Computed values

According to rev-vdW-DF2, Ag2FeSiS4 (Fmm2) has a net moment of 0.00 μB per atom.
According to r2SCANh, ordered Sn$_{1.5}$Ge$_{1.5}$N$_4$ (R$\bar{3}$m) has a computed band gap of 2.01 eV.
According to PBEsol+DMFT, L12 Mn3Ge (Pm-3m) has a largest lasting moment of a d shell in the paramagnet of 2.834 μB and a largest instantaneous moment of a d shell of 3.198 μB.
At the r2SCAN level, BaMgAl2Ga (F222) shows a volume of 24.8 Å³ per atom.
At the r2SCAN level, CuBS$_2$ (I$\bar{4}$2d) (+3% (110) biaxial strain, out-of-plane dimension fixed) shows an energy relative to the unstrained cell of 21.97 meV/atom and a mean in-plane stress, positive in tension of 7.786 GPa.
According to r2SCAN, ZnAgPO$_4$ (I$\bar{4}$) (-1.6% (001) biaxial strain) (remark: without LO-TO splitting) has a top optical phonon of 1022 cm⁻¹.
According to MACE-MPA-0+D3(BJ) (machine-learned potential), CaSrSb (I4/mmm) (pressure: 4 GPa) has a lowest optical phonon at the zone centre (negative if imaginary) of 63.00 cm⁻¹.
At the r2SCAN+SOC level, SrCuSi (P63/mmc) shows a computed band gap of 0.00 eV.
According to PET-MAD-S 1.6 (machine-learned potential), ordered W$_{0.5}$Mo$_{0.5}$N (P3m1) has a bulk modulus of 242 GPa.
According to PBEsol, Sr$_2$BaO$_3$ (Cmcm) has a volume of 17.6 Å³ per atom.
At the MACE-MPA-0 (machine-learned potential) level, Hf$_2$Sc$_2$O$_7$ (C2/m) (remark: doubtful: the cell is unstable against strain in DFT) shows a shear modulus (Hill average) of 41.89 GPa, a Young's modulus (Hill average) of 113.1 GPa, a Poisson's ratio (Hill average) of 0.349, a longitudinal speed of sound in a polycrystal of 5.649 km/s, a transverse speed of sound in a polycrystal of 2.717 km/s and an elastic Debye temperature of 369.8 K.
According to CAM-B3LYP+SOC, ordered GeS$_{0.4}$Se$_{0.6}$ (I4/mmm) (remark: doubtful: this method may have relaxed the cell to another structure than the given one) has a computed band gap of 2.99 eV.